Computed values

When a Ga atom (neighbours O at 1.81, 1.82 and 1.82 Å; H at 1.72 Å; nearest metal Ga at 3.22 Å; 1.72 Å from the defect) at an O vacancy holding two H (charge +2; as one H on metal and a hydroxyl; the missing O was bonded to 2 Ga and 2 Zn; nearest metals Ga at 1.8 Å, Ga at 1.9 Å, Zn at 2.6 Å, Zn at 3.4 Å and Zn at 3.6 Å) in amorphous InGaZnO₄ with a low mass density of 5.24 g cm⁻³ is calculated with LAK on r2SCAN geometries (remark: such values missed their lab check; a learned potential made the glass; includes a lasting rearrangement of the glass), the ⁷¹Ga QCC (C_Q) is 21.4 MHz and the asymmetry parameter η of the electric field gradient tensor is 0.83.